DFT results

the tetragonal BaO2 (100) surface in I4/mmm, tetragonal (20.8 Å film) was studied in HSE06 hybrid DFT, where its computed direct gap E_g,dir equals 3.138 eV.
Within HSEsol, Mg2HgZnSe4 in I-42m, tetragonal is found to have a computed direct gap E_g,dir of 2.031 eV.
CsKCd2Sb2 in P-3m1 was studied in r2SCAN meta-GGA, where its computed direct gap E_g,dir equals 0.476 eV.
Within HISS, Ge2Si in C2, monoclinic is found to have a computed direct gap E_g,dir of 1.651 eV.
Within DFT-LDA, the (11-20) surface of LiAgC2 in P-6m2 (9.4 Å film) is found to have a computed direct gap E_g,dir of 1.778 eV.
The (001) surface of Sr5Se4Te in I4/m (9.4 Å film) was studied in r2SCAN+D3(BJ), where its computed direct gap E_g,dir equals 2.627 eV.
Within vdW-DF2, the (010) surface of CuNiSbS3 in P212121 (3.7 Å film) is found to have a computed direct gap E_g,dir of 0.260 eV.
the LaTaO4 (001) surface in I41/a, tetragonal (8.6 Å film) was studied in HSE06 hybrid DFT, where its computed direct gap E_g,dir equals 5.815 eV.
Within HSE06 hybrid DFT, the Ce2N2Se (10-11) surface in P-3m1, trigonal (15.1 Å film) is found to have a computed direct gap E_g,dir of 1.601 eV.
Within rVV10, a two-dimensional (2D) nanosheet of In4Ga2Te3Se3 in Cm, monoclinic (1 layer) is found to have a computed direct gap E_g,dir of 0.915 eV.
the ScInSe2 (11-20) surface in R3m, rhombohedral (9.6 Å film) was studied in MVS, where its computed direct gap E_g,dir equals 1.258 eV.
Rb2LiCoCl6 in P-3m1, trigonal was studied in r2SCAN meta-GGA, where its computed direct gap E_g,dir equals 1.946 eV.